CuTa2Se4 in F-43m, cubic was studied in r2SCAN+rVV10, where its formation energy equals -0.68 eV per atom.
AlGeSe in R-3m, rhombohedral was studied in r2SCAN+rVV10, where its volume equals 24.2 Å³ per atom.
Within r2SCAN+rVV10, MgAl2SiN4 in Pmn21 is found to have a density of 3.22 g/cm³, an energy above competing phases of 4 meV/atom and a cohesive energy of 5.71 eV/atom.
Within r2SCAN, FeIr3 in I-43m is found to have a density of 19.05 g/cm³, an energy above competing phases of 80 meV/atom, a cohesive energy of 6.54 eV/atom and a states at Fermi level of 0.87 per eV per atom. In experiments on FeIr3 (chengdeite, Pm-3m), the density is 19.3 g/cm³ (X-ray density).
Hf3Nb5S4 in C2/m, monoclinic was studied in r2SCAN, where its formation energy equals -1.00 eV per atom.
NiAs-type CrSe in P63/mmc, hexagonal was studied in r2SCAN, where its density equals 5.65 g/cm³, its energy above competing phases equals 38 meV/atom, its cohesive energy equals 3.69 eV/atom and its states at Fermi level equals 0.32 per eV per atom. When CrSe (P63/mmc) is measured, the density is 6.1 g/cm³ (hexagonal, 298 K).
The (100) surface plane of Nb3Ni in Pm-3n, cubic (no spin) was studied in r2SCAN, where its surface energy equals 2.57 J/m².
Within r2SCAN+rVV10, Na3AcBi2Se6 in C2/m, monoclinic is found to have a bulk modulus of 38 GPa.